{"compound": "Ru(EtCp)2 adsorbed on hydroxylated monoclinic HfO2(-111), with 2.3 terminal OH and 2.3 bridging OH per nm²", "system": "coverage 0.76 per nm², intact", "method": "r2SCAN+rVV10", "shortest bond from adsorbate C to surface Hf [Å]": 2.94, "largest change in Ru-C bond length on adsorption [Å]": -0.022}